DFT results

Crystal, Symmetry, Case, Theory, Magnetization M [μB per atom]
Ti-Ni compound TiNi8, No. 139, "(110) facet, 15.8 Å thick", DFT-PBEsol, 0.2
Ta-Mn-Fe compound Ta5Mn4Fe, No. 123, "(110) facet, 8.6 Å thick", DFT (r2SCAN), 0.5